Calculated properties

orthorhombic O5 Sb1 Ta1 (Pmc2$_1$, no. 26) was studied in PBEsol (remark: doubtful: a reported test of magnetic order or of stability may not show what is said of it), where its static dielectric constant κ equals 26.3.

Within PBEsol, tetragonal Al1 Ga1 Na2 O4 (I$\bar{4}$, no. 82) is found to have a static dielectric constant κ of 7.0.

cubic Ca4 Po1 Te3 (Pm$\bar{3}$m, no. 221) was studied in PBEsol, where its static dielectric constant κ equals 12.8.

InAl4As3Sb2 (Imm2) was studied in PBEsol (remark: doubtful), where its static dielectric constant κ equals 13.8.

CdInGaGeN4 (I-4) was studied in PBEsol (remark: doubtful), where its static dielectric constant κ equals 13.2.

Within r2SCAN, Ga2AlP3 (I-4m2) is found to have a static dielectric constant κ of 10.8.

Within PBEsol, monoclinic Al2 B5 N7 (C2, no. 5) is found to have a static dielectric constant κ of 8.8.

Within r2SCAN, monoclinic Cl1 Cs1 O3 U1 (P2$_1$/m, no. 11) is found to have a static dielectric constant κ of 9.6.

monoclinic Ga1 Mg1 N4 P1 Zn1 (Pc, no. 7) was studied in r²SCAN+D3(BJ)-ATM, where its static dielectric constant κ equals 9.1.

Within PBEsol, monoclinic Au2 Br4 K5 Rb1 (C2, no. 5) is found to have a static dielectric constant κ of 5.8.

monoclinic Ag1 Ba1 Sb1 Se3 (P2$_1$/m, no. 11) was studied in PBEsol (remark: doubtful), where its static dielectric constant κ equals 46.0.

monoclinic Al1 O9 Sc1 Y4 (P2$_1$/c, no. 14) was studied in PBEsol, where its static dielectric constant κ equals 16.2.

triclinic La7 Lu1 O28 Si8 (P1, no. 1) was studied in PBEsol, where its static dielectric constant κ equals 12.6.

Within PBEsol, Mg2ZnAl3Sb3Te3 (Cm) is found to have a static dielectric constant κ of 11.3.

chalcopyrite LiGaTe$_2$ (I$\bar{4}$2d, no. 122) was studied in PBEsol, where its static dielectric constant κ equals 10.0.

Within PBEsol, tetragonal Al1 Mn1 Si1 (I4mm, no. 107) (remark: doubtful) is found to have a static dielectric constant κ of 45.0.